{"compound": "SrAlSiH", "space_group": "#156", "system": "(11-20) slab, 4.2 Å film", "method": "hybrid DFT (HSE06)", "distance between the top and bottom atomic planes of the slab [Å]": 4.467, "separation of the closest pair of atoms [Å]": 1.672}
{"compound": "Na5HCl4", "space_group": "#166", "system": "(11-20) slab, 7.8 Å film", "method": "hybrid DFT (HSE06)", "distance between the top and bottom atomic planes of the slab [Å]": 6.109, "separation of the closest pair of atoms [Å]": 2.240}